Calculated properties

Hf₃ZrS₈ (space group R3̄m, no. 166), H in an interstitial position | HSE06 | transition level above valence band (+1/0) 1.68 eV | transition level below conduction band (+1/0) 0.02 eV
Cu2CdGeTe4 (space group I-42m), Al on Ge's site | r²SCAN+rVV10 with HSE06 band edges | transition level above valence band (0/-1) 0.04 eV | transition level below conduction band (0/-1) 0.65 eV
Cu₂CdSnTe₂S₂ (space group Fmm2, no. 42), vacant Cu site | HSE06 | transition level above valence band (0/-1) 0.03 eV | transition level below conduction band (0/-1) 0.53 eV
Zr₂Pt₂GaSb (space group I4̄2d, no. 122), Te substitutional on Sb | HSE06 | transition level above valence band (+1/0) 1.37 eV | transition level below conduction band (+1/0) 0.03 eV